r²SCAN+SOC gives the NbWPd2Si2 (010) surface [#11] (3.7 Å thick film) a computed band gap of 0.00 eV.
HSE predicts that a substitutional F impurity at the N site (F(N)) (site 4 of 8) in ZnN6 [#5] (8.33% F doping) has a computed widest gap near the Fermi level of 2.911 eV, a computed gap between filled and empty levels of 2.911 eV, a net spin moment of the cell of 2 μB and a largest spin moment on one atom of 0.609 μB.
LDA gives the Pb4SnSe4Te (010) surface [#8] (4.3 Å thick film) (remark: doubtful: it includes the strain energy of another functional's geometry) a surface energy of 0.40 J/m2.
r²SCAN gives FeCoPt2O6 [Cmmm] (remark: doubtful) a density of states within about 0.4 eV of the Fermi level of 0.298 states/eV per atom and an energy of mixing from CoPtO3 and FePtO3 in the Cmmm structure of -17.50 meV/atom.
HSE gives P substituting for O (next to 1 Ga) in Ca2MnGaO5 [Cm] (1 in 20) a density of states within about 0.4 eV of the Fermi level of 0.033 states/eV per atom, a spin polarisation near the Fermi level of 99.19 %, a net spin moment of the cell of 15 μB and a largest spin moment on one atom of 3.528 μB.
HISS predicts that a substitutional As impurity at the S site (As(S)) in ZrSn2S6 [#162] (1-in-18 replacement) has a computed widest gap near the Fermi level of 1.294 eV, a computed gap between filled and empty levels of 1.294 eV, a net spin moment of the cell of 1 μB and a largest spin moment on one atom of 0.497 μB.
mBEEF predicts that the (010) surface of BaCaZnAs2 [Cmc21] (8.5 Å film) has a computed smallest direct gap of 0.663 eV.
LDA predicts that Cd6S2Se3Te [#157] has a mean electron mass of 0.06 m_e.